| Formula | Symmetry | Theory | Shear elastic modulus [GPa] | E-modulus [GPa] | Poisson ratio | Theoretical density [g/cc] | K [GPa] | A^U |
|---|---|---|---|---|---|---|---|---|
| FeAuSb4 | P2/m | r2SCAN | 38.8 | 99.4 | 0.28 | 8.62 | 74.6 | 1.2 |
| ZrCoBC | P4/nmm | r2SCAN | 132 | 336 | 0.27 | 6.81 | 243 | 0.20 |
| Hf4GeSi | P4/mcc | r2SCAN | 104 | 252 | 0.21 | 12 | 144 | 0.10 |
| MgMo2Si2 | P4/mbm | r2SCAN | 123 | 302 | 0.23 | 6.24 | 185 | 0.03 |
| Hf2MoIr | P4/mmm | r2SCAN | 83.9 | 221 | 0.31 | 15.3 | 198 | 0.19 |
| Cr4GeSiC2 | P-6m2 | r2SCAN | 83.4 | 208 | 0.25 | 6.11 | 136 | 0.35 |
| ZrCoRuIn | F-43m | r2SCAN | 85.1 | 216 | 0.27 | 9.39 | 154 | 0.07 |
| Rb2ZnBr4 | P2_1/c | r2SCAN+rVV10 | 6.0 | 16.0 | 0.33 | 3.89 | 15.3 | 0.48 |
| InSeF | C2/m | r2SCAN+rVV10 | 11.7 | 31.1 | 0.33 | 5.58 | 19.9 | 12 |
| DyNiGa4 | Cmcm | r2SCAN | 53.5 | 136 | 0.27 | 8.29 | 99.6 | 0.28 |
| CoGaSn2Te | P4/mmm | r2SCAN | 39.8 | 101 | 0.27 | 7.13 | 75.1 | 0.11 |
| Ca3LaZn4 | P4/mmm | r2SCAN | 26.3 | 64.7 | 0.23 | 4.33 | 39.9 | 0.30 |
| YNi4Ga8 | I4/mmm | r2SCAN | 70.0 | 178 | 0.27 | 7.94 | 131 | 0.04 |
| Sr4MnSnO8 | P4/mmm | r2SCAN+U | 77.7 | 195 | 0.25 | 5.57 | 131 | 0.08 |
| PdCu3Au | C2/c | r2SCAN | 44.7 | 123 | 0.38 | 12.2 | 165 | 3.3 |
| HfRhPdAu | Pmmm | r2SCAN | 92.9 | 242 | 0.30 | 15.1 | 206 | 0.32 |
| Hf2NiIr3Si4 | P-4m2 | r2SCAN | 62.6 | 171 | 0.37 | 12.2 | 213 | 0.62 |
| Hg2Ru2O7 pyrochlore | - | r2SCAN | 82.8 | 216 | 0.30 | 8.89 | 182 | 0.10 |
| Tb8CoGa3 | P6_3mc | r2SCAN | 29.2 | 74.7 | 0.28 | 8.50 | 55.7 | 0.67 |
| WCo7 | Fm-3m | r2SCAN | 88.2 | 235 | 0.33 | 11.1 | 237 | 3.1 |
| Ga4Sb2O9 | Pbam | r2SCAN | 59.2 | 150 | 0.27 | 5.77 | 106 | 0.43 |
| BaV7O9 | P4/mmm | r2SCAN+U | 109 | 268 | 0.23 | 5.52 | 165 | 0.25 |
| CaPdGa6 | P4/mmm | r2SCAN | 25.1 | 67.8 | 0.35 | 6.25 | 73.7 | 0.25 |
| Ca3TeO6 | R3 | r2SCAN | 59.7 | 152 | 0.28 | 4.27 | 107 | 0.47 |
| K6SnI8 | Fm-3m | r2SCAN+rVV10 | 6.2 | 15.9 | 0.28 | 3.37 | 11.9 | 2.2 |
| Ag2Hf3OF12 | R-3m | r2SCAN | 39.2 | 102 | 0.30 | 7.33 | 75.4 | 1.1 |
| MgNiAl | Imma | r2SCAN | 74.2 | 181 | 0.22 | 4.16 | 108 | 0.18 |
| Ni9IrPt2 | P4/mmm | r2SCAN | 95.8 | 252 | 0.32 | 13 | 228 | 0.41 |
| La2BiSe | R-3m | r2SCAN+rVV10 | 34.3 | 87.0 | 0.27 | 7.32 | 62.8 | 2.0 |
| W4Mo5Cr | P4/mmm | r2SCAN | 134 | 349 | 0.30 | 13.7 | 290 | 0.17 |
| PdRh2Se4 | Fd-3m | r2SCAN | 23.5 | 65.7 | 0.40 | 7.42 | 108 | 0.21 |
| HfCoPt2 | P4/mmm | r2SCAN | 115 | 293 | 0.28 | 17.2 | 217 | 0.33 |